First-principles data

We ran transition-state theory on r²SCAN+rVV10 on the ligand transfer F* + GeCl4 → Cl* + GeFCl3, which hands Cl to a top Si atom (originally bonded to 3 O and 1 F) on α-cristobalite SiO2(101) with 4.9 F per nm² (1.63 nm² cell) (remark: this method missed its lab check on barriers) and found that its log10 of the reaction rate per free site (s⁻¹) from the gas at 1 Torr and 150 °C is -19.9, its log10 of the reaction rate per free site (s⁻¹) from the gas at 1 Torr and 250 °C is -16.0, its log10 of the reaction rate per free site (s⁻¹) from the gas at 1 Torr and 350 °C is -13.2, its log10 of the first-order rate constant in s⁻¹ for reaction of the adsorbed reactant at 150 °C is -12.7, its log10 of the first-order rate constant in s⁻¹ for reaction of the adsorbed reactant at 250 °C is -8.1 and its log10 of the first-order rate constant in s⁻¹ for reaction of the adsorbed reactant at 350 °C is -4.9.
When the reaction Ge2H6(g) → GeH3* + GeH3* (dissociative adsorption; the two halves go to facing atoms of two dimer rows) at whichever two nearby dimer atoms give the lowest path (bare Si and bare Si) on clean Si(001)-2×1 treated in a periodic cell of four dimers (in-plane supercell area 1.18 nm²) is calculated with transition-state theory on r²SCAN+rVV10 (remark: this method missed its lab check on barriers; a spin crossing wasn't calculated; a state with two lone dangling bonds may have a lower, spin-polarized form), the log10 of the reaction rate per free site in s⁻¹ from the gas at 1 Torr and 400 °C is 1.9, the log10 of the reaction rate per free site in s⁻¹ from the gas at 1 Torr and 600 °C is 1.9, the log10 of the reaction rate per free site in s⁻¹ from the gas at 1 Torr and 800 °C is 2.0, the log10 of the reaction rate per free site in s⁻¹ from the gas at 1 Torr and 1000 °C is 2.0, the log₁₀ of the first-order rate constant for reaction from the adsorbed state, in s⁻¹, at 400 °C is 8.1 and the log₁₀ of the first-order rate constant for reaction from the adsorbed state, in s⁻¹, at 600 °C is 9.1.